{"compound": "orthorhombic iridium telluride (IrTe2)", "space_group": "Pnma", "method": "r²SCAN", "bulk modulus [GPa]": 82, "experiment": "IrTe2 (P-3m1): bulk modulus = 132 GPa"}
{"compound": "orthorhombic intermetallic HoScNi", "space_group": "Pnma", "method": "r²SCAN", "bulk modulus [GPa]": 74}
{"compound": "rhombohedral rubidium indium antimonide (Rb8In27Sb19)", "space_group": "R3", "method": "r2SCAN+rVV10", "bulk modulus [GPa]": 36}
{"compound": "cubic magnesium molybdenum oxide (MgMoO4)", "space_group": "I4132", "method": "r2SCAN+U", "bulk modulus [GPa]": 60}
{"compound": "2H-GaP", "method": "r²SCAN", "bulk modulus [GPa]": 87, "experiment": "GaP (F-43m): bulk modulus = 88 GPa (293 K)"}
{"compound": "TaVIr2Ge2", "space_group": "I-42d", "method": "r²SCAN", "bulk modulus [GPa]": 208}
{"compound": "monoclinic gold tin sulfide (Au2SnS2)", "space_group": "P21/c", "method": "r²SCAN", "bulk modulus [GPa]": 12}
{"compound": "cubic BaGe2Te3Se2", "space_group": "Fd-3m", "method": "r2SCAN+rVV10", "bulk modulus [GPa]": 29}